| Formula | Space group | Method | Remark | Result |
|---|---|---|---|---|
| PbTiSe3 | Pm-3m | PBEsol | doubtful: two programs disagree under PBEsol | refractive index at 193 nm 1.235; extinction coefficient at 193 nm 1.364 |
| C18H10Cl2Sb2O4 | P2_1/c, monoclinic | r2SCAN+rVV10 | - | density of states within about 0.4 eV of the Fermi level 0.056 states/eV per atom |